First-principles data

We ran rev-vdW-DF2 on CH3C adsorbed on Rh(100) and found that its net atoms-in-molecules (AIM) charge of the adsorbate is -0.31 e, its ΔΦ_ads at an area of 1.16 nm² per adsorbate is -0.32 eV and its harmonic ν_max of the adsorbate is 2972 cm-1.
We ran r²SCAN+rVV10 on CF2 adsorbed on Ge(110), with one H on each top Ge atom (coverage 0.74 per nm², intact) (remark: at best metastable, as a reacted form is lower in r2SCAN+rVV10) and found that its net QTAIM charge of the adsorbate is -0.19 e and its vacuum level shift ΔE_vac due to adsorption is 0.31 eV.
We ran rev-vdW-DF2 on MeCp-precovered Ir(211) (1.6 ligands/nm²) with adsorbed H2O (1.82 nm² of surface per periodic cell) and found that its net atoms-in-molecules (AIM) charge of the adsorbate is 0.05 e, its ΔΦ (after minus before adsorption) is -0.05 eV and its harmonic ν_max of the adsorbate is 3531 cm-1.
When aniline adsorbed on clean Ni(100) (non-dissociative adsorption, θ = 1.04 nm⁻²) is calculated with r²SCAN+rVV10, the net QTAIM charge of the adsorbate is -0.41 e, the change in surface work function due to the adsorbate is -1.54 eV and the absolute value of the Hirshfeld magnetic moment on the adsorbate is 0.19 μ_B.
We ran r²SCAN+rVV10 on adsorbed N2H4 on clean GaN(10-10) (non-dissociative adsorption, θ = 1.01 nm⁻²) and found that its net QTAIM charge of the adsorbate is 0.12 e and its vacuum level shift ΔE_vac due to adsorption is -1.41 eV.
We ran rev-vdW-DF2 on CH3 adsorbed on Si-terminated NbSi2(10-12) precovered with 9.1 Cl per nm² (1.53 nm² cell) (remark: the surface itself rearranges; the layer rearranges into a higher form than its reference, and a lower one may exist; the layer has a lower arrangement that the search missed; the search may have missed a lower arrangement of the layer; may include a further rebuilding of the surface) and found that its net atoms-in-molecules (AIM) charge of the adsorbate is -0.58 e, its ΔΦ (after minus before adsorption) is -0.01 eV and its harmonic ν_max of the adsorbate is 3066 cm-1.
When CF4 adsorbed on bare β-Si3N4(0001) (coverage 0.67 per nm², intact) is calculated with r²SCAN+rVV10 (remark: the surface is metastable, as it has a lower form; at best metastable, as a reacted form is lower in r2SCAN+rVV10), the net QTAIM charge of the adsorbate is -0.03 e and the vacuum level shift ΔE_vac due to adsorption is -0.53 eV.
When RuCp2 adsorbed on Ru(0001) precovered with 3.8 CO per nm² (1.59 nm² cell) is calculated with rev-vdW-DF2, the net atoms-in-molecules (AIM) charge of the adsorbate is 0.18 e, the ΔΦ (after minus before adsorption) is -1.28 eV and the harmonic ν_max of the adsorbate is 3155 cm-1.
We ran rev-vdW-DF2 on Si2H6 adsorbed on Si-terminated PtSi(011) (axes b < a < c) precovered with 6.3 Cl per nm² (1.58 nm² cell) and found that its net atoms-in-molecules (AIM) charge of the adsorbate is 0.01 e, its ΔΦ (after minus before adsorption) is 0.02 eV and its harmonic ν_max of the adsorbate is 2165 cm-1.
When the WO(C6H6)/W(110) adsorption system is calculated with rev-vdW-DF2 (remark: an adsorbate's ring lies on the surface, and has nearly left its metal), the net atoms-in-molecules (AIM) charge of the adsorbate is -1.73 e, the ΔΦ_ads at an area of 1.14 nm² per adsorbate is -0.86 eV and the harmonic ν_max of the adsorbate is 3074 cm-1.
We ran rev-vdW-DF2 on SiH2Cl adsorbed on Si-terminated TaSi2(10-12) precovered with 3.9 N(CH3)2 per nm² (1.53 nm² cell) (remark: the layer rearranges into a higher form than its reference, and a lower one may exist) and found that its net atoms-in-molecules (AIM) charge of the adsorbate is -0.62 e, its ΔΦ (after minus before adsorption) is 0.36 eV and its harmonic ν_max of the adsorbate is 2069 cm-1.
When CH3CHCH* on Si/Ti-terminated Ti5Si3(0001) is calculated with rev-vdW-DF2 (remark: the program warned about an electronic state; some starts fell apart, so it may be short-lived), the net atoms-in-molecules (AIM) charge of the adsorbate is -1.24 e, the ΔΦ_ads at an area of 1.44 nm² per adsorbate is -0.35 eV and the harmonic ν_max of the adsorbate is 3006 cm-1.
We ran rev-vdW-DF2 on CH2CHC adsorbed on the Si-terminated Mo5Si3(110) surface and found that its net atoms-in-molecules (AIM) charge of the adsorbate is -1.72 e, its ΔΦ_ads at an area of 1.01 nm² per adsorbate is -0.34 eV and its harmonic ν_max of the adsorbate is 3008 cm-1.
We ran rev-vdW-DF2 on SiH3SiH2SiH2 adsorbed on (100)-oriented, Co/Si-terminated CoSi after prior adsorption of 3.4 CH2CHCH2 per nm² (1.17 nm² of surface per periodic cell) (remark: the layer rearranges into a higher form than its reference, and a lower one may exist) and found that its net atoms-in-molecules (AIM) charge of the adsorbate is 0.02 e, its ΔΦ (after minus before adsorption) is 0.20 eV and its harmonic ν_max of the adsorbate is 2120 cm-1.
We ran rev-vdW-DF2 on CH3O adsorbed on Mo(110) precovered with 6.2 O per nm² (1.12 nm² cell) and found that its net atoms-in-molecules (AIM) charge of the adsorbate is -0.53 e, its ΔΦ (after minus before adsorption) is -0.51 eV and its harmonic ν_max of the adsorbate is 3045 cm-1.
When atomic H adsorbed on Si-terminated IrSi(011) (axes b < a < c) precovered with 8.9 CH3 per nm² (1.57 nm² cell) is calculated with rev-vdW-DF2 (remark: the layer has a lower arrangement that the search missed), the net atoms-in-molecules (AIM) charge of the adsorbate is -0.09 e, the ΔΦ (after minus before adsorption) is -0.03 eV and the harmonic ν_max of the adsorbate is 2146 cm-1.
When SiH3SiH2 adsorbed on Si-terminated tetragonal MoSi2(112) precovered with 2.4 (CH3)3CN per nm² (1.65 nm² cell) is calculated with rev-vdW-DF2, the net atoms-in-molecules (AIM) charge of the adsorbate is -0.13 e, the ΔΦ (after minus before adsorption) is 0.25 eV and the harmonic ν_max of the adsorbate is 2151 cm-1.
We ran rev-vdW-DF2 on Al(CH3)3 adsorbed on (110)-oriented, Al/Ir-terminated IrAl after prior adsorption of 7.8 Cl atoms per nm² (1.02 nm² of surface per periodic cell) (remark: the layer rearranges into a higher form than its reference, and a lower one may exist; it may split as it lands) and found that its net atoms-in-molecules (AIM) charge of the adsorbate is 0.53 e, its ΔΦ (after minus before adsorption) is -0.18 eV and its harmonic ν_max of the adsorbate is 3055 cm-1.
When RhCl adsorbed on (110)-oriented, Al/Rh-terminated RhAl after prior adsorption of 4.9 I atoms per nm² (1.01 nm² of surface per periodic cell) is calculated with rev-vdW-DF2, the net atoms-in-molecules (AIM) charge of the adsorbate is -1.18 e, the ΔΦ (after minus before adsorption) is 0.11 eV and the harmonic ν_max of the adsorbate is 287 cm-1.
We ran r²SCAN+rVV10 on C2H2/m-HfO2(-111) (clean surface) (non-dissociative adsorption, θ = 0.76 nm⁻²) (remark: some Bader basins are ill defined) and found that its net QTAIM charge of the adsorbate is -0.05 e.
When SiI on Si-precovered (17.7 nm⁻²), Si-terminated Mo3Si(110) (1.35 nm² of surface per periodic cell) is calculated with rev-vdW-DF2 (remark: the surface itself rearranges; the search may have missed a lower arrangement of the layer), the net atoms-in-molecules (AIM) charge of the adsorbate is -0.02 e, the ΔΦ (after minus before adsorption) is 0.02 eV and the harmonic ν_max of the adsorbate is 360 cm-1.
We ran r²SCAN+rVV10 on EtSH adsorbed on GaAs(110), with one OH on each top Ga and one H on each top As (non-dissociative adsorption, θ = 0.74 nm⁻²) (remark: the surface is metastable, as it has a lower form; at best metastable, as a reacted form is lower in r2SCAN+rVV10) and found that its net QTAIM charge of the adsorbate is 0.02 e and its vacuum level shift ΔE_vac due to adsorption is 0.09 eV.
When Mo(CO)6 on bare La2O3(0001) in its hexagonal polymorph (non-dissociative adsorption, θ = 0.83 nm⁻²) is calculated with r²SCAN+rVV10 (remark: a bond of the surface opens), the net QTAIM charge of the adsorbate is -0.37 e and the vacuum level shift ΔE_vac due to adsorption is 0.93 eV.
We ran r²SCAN+rVV10 on W(CO)6 on pristine rutile-type TiO2(110) (non-dissociative adsorption, θ = 0.87 nm⁻²) and found that its net QTAIM charge of the adsorbate is 0.03 e and its vacuum level shift ΔE_vac due to adsorption is -0.71 eV.
When Co(tmeda)Cl2 adsorbed on Si-terminated CoSi2(111) precovered with 5.4 CH3 per nm² (1.49 nm² cell, tmeda: tetramethylethylenediamine) is calculated with rev-vdW-DF2 (remark: the surface itself rearranges), the net atoms-in-molecules (AIM) charge of the adsorbate is -0.89 e, the ΔΦ (after minus before adsorption) is -0.53 eV and the harmonic ν_max of the adsorbate is 3061 cm-1.
When ZrI2/D0_23-ZrAl3(110) (Al-terminated) is calculated with rev-vdW-DF2, the net atoms-in-molecules (AIM) charge of the adsorbate is -0.02 e, the ΔΦ_ads at an area of 1.47 nm² per adsorbate is 0.22 eV and the harmonic ν_max of the adsorbate is 205 cm-1.
We ran rev-vdW-DF2 on Ni(CH2CHCH)Cp adsorbed on Al-terminated Ni2Al3(10-11) (remark: some starts fell apart, so it may be short-lived) and found that its net atoms-in-molecules (AIM) charge of the adsorbate is -3.19 e, its ΔΦ_ads at an area of 1.21 nm² per adsorbate is 0.09 eV and its harmonic ν_max of the adsorbate is 3132 cm-1.